DFT results

AuReN2 (space group R-3m, No. 166) / r²SCAN / E_form: 0.24 eV atom⁻¹
rock-salt AgCl (space group Fm-3m) / rev-vdW-DF2 / E_form: -0.54 eV atom⁻¹ [experiment: formation enthalpy -127.1 kJ/mol, or -0.6587 eV/atom (chlorargyrite, 298.15 K)]
MoTeO6 (space group P21/c, No. 14) / r2SCAN+U / E_form: -1.45 eV atom⁻¹
ReRuOs2 (space group Cmcm, No. 63) / r²SCAN / E_form: -0.10 eV atom⁻¹